First-principles data

Within r²SCAN, cubic MgRuRhSi (space group F-43m, #216) is found to have an avg. Bader vol. (Mg) of 4.5 Å^3, an avg. Bader vol. (Ru) of 18.1 Å^3, an avg. Bader vol. (Rh) of 18.0 Å^3 and an avg. Bader vol. (Si) of 11.8 Å^3.
Within r²SCAN, orthorhombic Y2PdGe3 (space group Fmmm, #69) is found to have an avg. Bader vol. (Y) of 16.2 Å^3, an avg. Bader vol. (Pd) of 23.5 Å^3 and an avg. Bader vol. (Ge) of 22.7 Å^3.
Within r²SCAN, monoclinic Na3Pu2VSe6 (space group C2/m, #12) is found to have an avg. Bader vol. (Na) of 9.7 Å^3, an avg. Bader vol. (Pu) of 20.8 Å^3, an avg. Bader vol. (V) of 12.4 Å^3 and an avg. Bader vol. (Se) of 35.8 Å^3.
Within r²SCAN, Mg3TiCo2 (space group Fd-3m) is found to have an avg. Bader vol. (Mg) of 7.7 Å^3, an avg. Bader vol. (Ti) of 12.4 Å^3 and an avg. Bader vol. (Co) of 30.8 Å^3.
Ti9Fe2Ru18B8 (space group P4/mbm) was studied in r²SCAN, where its avg. Bader vol. (Ti) equals 9.2 Å^3, its avg. Bader vol. (Fe) equals 10.6 Å^3, its avg. Bader vol. (Ru) equals 16.3 Å^3 and its avg. Bader vol. (B) equals 7.4 Å^3.
Within r²SCAN, orthorhombic Sc6Ru5 (space group Immm, #71) is found to have an avg. Bader vol. (Sc) of 11.2 Å^3 and an avg. Bader vol. (Ru) of 25.5 Å^3.
monoclinic Nb2V4Au3C3 (space group C2/c, #15) was studied in r²SCAN, where its avg. Bader vol. (Nb) equals 12.7 Å^3, its avg. Bader vol. (V) equals 9.1 Å^3, its avg. Bader vol. (Au) equals 21.3 Å^3 and its avg. Bader vol. (C) equals 11.0 Å^3.
tetragonal FePdPtZn (space group I-4m2, #119) was studied in r²SCAN, where its avg. Bader vol. (Fe) equals 10.4 Å^3, its avg. Bader vol. (Pd) equals 15.9 Å^3, its avg. Bader vol. (Pt) equals 19.0 Å^3 and its avg. Bader vol. (Zn) equals 10.7 Å^3.